Simulation summary

Ag2BC2 in I4/mmm by SevenNet-l3i5 (machine-learned potential) => single-crystal elastic constant C44 2.77 GPa, isotropic Poisson ratio (VRH) 0.443
ZrS2 in Fm-3m by LDA (remark: doubtful) => electronic density of states near the Fermi level (within about 0.2 eV) 0.230 states/eV per atom
SnGeSiN4 in Pm, (100) biaxial strain, ε = -1.5% by PBE0@PBE => calculated minimum direct band gap 3.456 eV
InBAs2 in P-4m2, (001) biaxial strain, ε = +3% by PET-OMAD-S (machine-learned potential) => E(ε) − E(0) 10.17 meV/atom, ⟨σ∥⟩ (tension positive) 2.940 GPa
Pb2SnTiO6 in P4mm, +1% biaxial strain in the (001) plane by PBEsol => cell parameter a 5.670 Å, cell length c 4.126 Å, mass per unit volume 8.472 g cm⁻³, average nearest-neighbor distance 2.052 Å, shortest Ti nearest-neighbour distance 1.754 Å, d_max from Ti to its first coordination shell 1.979 Å
Sn4GeSi3 in Pm by GFN1-xTB (tight binding) => average volume per atom 27.1 Å^3/atom
Li2ClI in Amm2 by revPBE (remark: doubtful: it includes the strain energy of another functional's geometry) => formation energy from the elements -1.41 eV atom⁻¹
In2Ga3AlN6 in P3m1 by r2SCAN => calculated band gap 0.91 eV
MgCu2-type SrAl2 in Fd-3m by PBE => longitudinal acoustic velocity (polycrystalline average) 5.446 km/s, S-wave velocity of the polycrystalline material 3.369 km/s, θD from elastic constants 385.0 K
GaAl2As3 in P3m1, uniaxial strain ∥ [1-100]: +1.6% by MS2 => average volume per atom 23.2 Å^3/atom
Hf3SiO8 in C2/m by PBE0@PBE => calculated band gap 5.38 eV
MgO, uniaxial strain ∥ [111]: +3% by WC => calculated band gap 4.37 eV [expt.: unstrained MgO (rock salt, Fm-3m): band gap = 7.7 eV]